According to PBEsol, NaSrScF<sub>6</sub> in P312, trigonal (remark: doubtful) has a harmonic mean of the directional hole effective masses of 7.069 m₀.